GGA-PBEsol predicts that inverse perovskite lithium barium fluoride (remark: without LO-TO splitting) has a highest zone-center phonon of 397 cm⁻¹.